Calculated properties

At the r²SCAN+rVV10 level, Cl1 S1 Se4 Th2 in Pmm2 shows a width of the hyperbolic range of photon energy of 1.84 eV, a chroma C* of 10, a lightness L* of 63, a redness a* of 4, a yellowness b* of 9 and a least plasma energy over polarisations of 0.09 eV.
According to DFT-r2SCAN, Al1 Ru2 Th1 in Fm-3m has a width of the hyperbolic range of photon energy of 0.00 eV, a chroma C* of 1, a lightness L* of 75, a redness a* of -1, a yellowness b* of -1 and a least plasma energy over polarisations of 4.47 eV.
According to DFT-r2SCAN, B2 Be1 Ir5 Mg2 in P4/mbm has a width of the hyperbolic range of photon energy of 0.00 eV, a chroma C* of 7, a lightness L* of 71, a redness a* of 6, a yellowness b* of 3 and a least plasma energy over polarisations of 3.86 eV.
According to DFT-r2SCAN, Au1 Ga2 in Fm-3m has a width of the hyperbolic range of photon energy of 0.00 eV, a lightness L* of 82, a redness a* of 0.00, a least plasma energy over polarisations of 7.73 eV, a share of sunlight that a flat surface absorbs of 27 % and a plasmonic quality −ε1/ε2 at 633 nm of 0.15.